Calculated properties

Q: What does r2SCAN+rVV10 give for the reaction HfI4 → HfI3* + I* on amorphous Si3N4 with 4.3 NH2 and 4.3 NH per 100 Å² of surface (1.16 nm² cell) (remark: this method missed its lab check on barriers; its edge-sharing tetrahedra may be unusually reactive; one patch of a glass that a learned potential made; the saddle may be that of another motion; the slab has a lower form)?
A: The saddle-point energy relative to the isolated reactants is -0.50 eV.

Task: estimate the rev-vdW-DF2//r2SCAN+rVV10 result for the reaction [C4H9S]* + Mo(MeCp)(CO)2(NO) → [C4H9S]Mo(MeCp)(CO)(NO)* + CO (Mo(MeCp)(CO)2(NO) = dicarbonyl(methylcyclopentadienyl)(nitrosyl)molybdenum) at a full inhibitor layer of butanethiol (bound by BuSH → C4H9S* + ½ H2; 5.9 per nm²) on clean (110) surface of molybdenum (1.54 nm² cell) (remark: not checked against measurements; from a constrained structure, not a true saddle).
Answer: saddle-point energy relative to the isolated reactants 5.24 eV and surface reaction barrier starting from the adsorbed state 5.62 eV

Q: What does ωB97M-V//r2SCAN+rVV10 give for the reaction O-H* + RuCpEt(CO)2 → O-RuEt(CO)2* + CpH (RuCpEt(CO)2 = dicarbonyl(cyclopentadienyl)(ethyl)ruthenium) at a full inhibitor layer of (dimethylamino)trimethylsilane (bound by SiMe3(NMe2) + H* → SiC3H9* + C2H7N; 0.7 per nm²) on methylated a-SiO2 representing SiOCH, with surface densities of 2.8 nm⁻² for Si-CH3 and 1.4 nm⁻² for OH (1.45 nm² cell) (remark: not checked against measurements; one patch of a glass that a learned potential made; the slab may have a lower form)?
A: The saddle-point energy relative to the isolated reactants is 1.33 eV, the surface reaction barrier starting from the adsorbed state is 2.02 eV, the increase in TS energy caused by the inhibitor, relative to the uninhibited surface, each at its best site is 0.50 eV, the ΔE_r for forming the adsorbed products from the non-interacting reactants is 0.70 eV and the reaction energy to the fully separated products, referenced to the separated reactants is 1.81 eV.

Task: estimate the rev-vdW-DF2//r2SCAN+rVV10 result for the reaction HfCl4 → HfCl3* + Cl* at a full inhibitor layer of methanesulfonic acid (bound by MeSO3H → CH3SO3* + ½ H2; 6.1 per nm²) on clean (110) surface of tungsten (1.48 nm² cell) (remark: not checked against measurements; an inhibitor lifts off the surface, over an unknown barrier; from a constrained structure, not a true saddle; includes a rearrangement of the surface; the inhibitors move aside, over an unknown barrier).
Answer: saddle-point energy relative to the isolated reactants -0.47 eV, surface reaction barrier starting from the adsorbed state 0.45 eV and increase in TS energy caused by the inhibitor, relative to the uninhibited surface, each at its best site 2.15 eV

Task: estimate the ωB97M-V//r2SCAN+rVV10 result for the reaction Ru(EtCp)* + H2 → RuH(EtCp)* + H* (with that H on an atom that held the fragment) on amorphous Al2O3 (7.2 OH per nm²) with Ru(EtCp)2 chemisorbed at a surface O-H site as O-Ru(EtCp)* after loss of one ethylcyclopentadiene molecule (1.11 nm² cell) (remark: not checked against measurements; one patch of a glass that a learned potential made; the slab has a lower form).
Answer: saddle-point energy relative to the isolated reactants 0.82 eV and ΔE_r for forming the adsorbed products from the non-interacting reactants 0.05 eV

Q: What does rev-vdW-DF2//r2SCAN+rVV10 give for the reaction [C2H3O2]* + Ru(chd)(CO)3 → [C2H3O2]Ru(chd)(CO)2* + CO (Ru(chd)(CO)3 = tricarbonyl(1,3-cyclohexadiene)ruthenium) at a full inhibitor layer of acetic acid (bound by AcOH → C2H3O2* + ½ H2; 7.6 per nm²), less one molecule per cell, on clean (0001) surface of ruthenium (1.57 nm² cell) (remark: not checked against measurements; from a constrained structure, not a true saddle)?
A: The saddle-point energy relative to the isolated reactants is 1.97 eV and the surface reaction barrier starting from the adsorbed state is 2.33 eV.

Task: estimate the optB88-vdW//r2SCAN+rVV10 result for the reaction O-[C3H9Si]* + MoCl5 → O-MoCl4* + [C3H9Si]Cl at a full inhibitor layer of (dimethylamino)trimethylsilane (bound by SiMe3(NMe2) + H* → SiC3H9* + C2H7N; 2.5 per nm²), less one molecule per cell, on a-HfO2 (6.7 OH/nm²) (1.19 nm² cell) (remark: not checked against measurements; one patch of a glass that a learned potential made; other bonds change too).
Answer: saddle-point energy relative to the isolated reactants 0.15 eV, surface reaction barrier starting from the adsorbed state 2.24 eV, ΔE_r for forming the adsorbed products from the non-interacting reactants -2.09 eV and reaction energy to the fully separated products, referenced to the separated reactants -1.26 eV

Task: estimate the rev-vdW-DF2//r2SCAN+rVV10 result for the reaction MoCl5 → MoCl4(NH)* + Cl* (in which its Mo-Cl bond parts, with what it took from the surface in brackets) on AlN(0001) with 3/4 ML NH2 and 1/4 ML NH3 on the top-layer Al atoms (1.00 nm² cell) (remark: r2SCAN+rVV10 missed its lab check on barriers; other bonds change too; the polar slab has an unscreened field).
Answer: saddle-point energy relative to the isolated reactants 0.35 eV